First-principles data

At the r2SCAN meta-GGA level, dititanium trioxide (Ti₂O₃) (Ia-3) shows a compression modulus of 203 GPa. As measured, Ti2O3 (α-Al2O3 type, R-3c) has a bulk modulus of 207.29 GPa (300 K, adiabatic, Hill average of single-crystal constants, ultrasonic pulse). According to MACE-MPA-0 (machine-learned potential), AgInSe2 (Ama2) has a compression modulus of 41 GPa. In experiments on AgInSe2 (chalcopyrite, I-42d), the bulk modulus is 42 GPa.